Task: estimate the DFT-PBEsol result for WTi₃Si₄ (Pmm2) (biaxially strained by +0.5% in the (010) plane).
Answer: a-axis length 2.987 angstrom, lattice constant b 8.094 angstrom, c 4.838 angstrom, density ρ 6.244 g/cm3, nearest-neighbor distance averaged over all atoms 2.609 angstrom and shortest bond length from Si to its first coordination sphere 2.591 angstrom

Q: What does DFT-PBEsol give for Nb₄CN₃ (R-3m)?
A: The density of electronic states g(E) within roughly 0.2 eV on either side of the Fermi level is 0.418 states/eV per atom.

Q: What does MS2 give for ordered In₀.₅Ga₀.₅Bi (P4/mmm) (biaxially strained by +4.5% in the (001) plane) (remark: doubtful)?
A: The ⟨vF⟩ is 9.393 10⁵ m/s.

Task: estimate the DFT-PBEsol result for Zn₃S₂Se (Imm2).
Answer: bulk modulus 74 GPa

Q: What does DFT-PBEsol give for CaBaHfZrO₆ (Pm) ([100] axis strained uniaxially by +1%)?
A: The strain-induced change in total energy is 0.692 meV per atom and the uniaxial stress (tension positive) is 1.747 GPa.

Task: estimate the HSE06@PBE result for In₂GeSiO₇ (Pm) (keeping the Y₂GeSiO₇ lattice).
Answer: theoretical VBM–CBM gap 2.94 eV

Q: What does DFT-PBE give for a sheet of FeSe (-1.6% biaxial strain in its plane) (remark: doubtful)?
A: The wavenumber of the lowest-lying optical phonon at the Brillouin zone centre (negative if imaginary) is 141.6 cm^-1.

Q: What does PET-OMat-S (machine-learned potential) give for AgLu₂Ge₂ (P4/mbm)?
A: The C44 is 66.12 GPa, the Voigt-Reuss-Hill Poisson ratio ν_VRH is 0.233, the polycrystalline longitudinal sound velocity is 3.996 km s⁻¹, the transverse acoustic velocity vT in polycrystalline form is 2.357 km s⁻¹ and the Debye temperature (elastic) is 283.3 K.